Simulation summary

wurtzite gallium mononitride, N antisite on the Ga site (NGa), charge -2, spin 1, about C1 symmetry, nucleus: Ga with 4 N at 1.91 to 1.93 Å, 2.69 Å from the atom with the most spin | DD-PBE0 on HSE06 geometries (remark: the state is in doubt; the ground state is unsure) | nuclear quadrupole coupling constant (NQCC) of gallium-69: 19.1 MHz | N↑ − N↓ in the atom's Voronoi cell: 0.046 electrons
beta-gallia, substitutional Mo on the Ga site (MoGa), charge +2, spin 1/2, on the Ga site with 6 O at a mean 2.00 Å, about Cs symmetry, nucleus: Ga with 4 O at 1.81 to 1.89 Å, 3.37 Å from the atom with the most spin, mean of 2 alike | PBEsol on HSE06 geometries | nuclear quadrupole coupling constant (NQCC) of gallium-69: 25.4 MHz | N↑ − N↓ in the atom's Voronoi cell: 0.009 electrons